| Crystal | Space group | Functional | V/N [Å3/atom] |
|---|---|---|---|
| Sn2HfS3Se3 | P3m1, trigonal | r²SCAN+D3(BJ) | 24 |